Simulation summary

crystal & space group & theory & result \\
\hline
Ag2 Na2 Pu1 Se4 & C2/m & DFT (r2SCAN) & m$_{e}$* along b 3.3 m0 \\
K1 Nb13 O33 & C2/m & DFT (r2SCAN) & m$_{e}$* along b 0.45 m0; effective mass of electrons along the crystallographic c axis 0.93 m0 \\
C$_{8}$H$_{20}$Cl$_{4}$MoO$_{2}$ & P2$_{1}$/c & r²SCAN+rVV10 & m$_{e}$* (4° from a*) 15 m0; m$_{e}$* at 4° from c 24 m0; m$_{e}$* along b 38 m0 \\
Bi1 O6 Sb1 Sr1 & P-31c & DFT (r2SCAN) & electron effective mass in the ab plane 0.44 m0; effective mass of electrons along the crystallographic c axis 0.74 m0 \\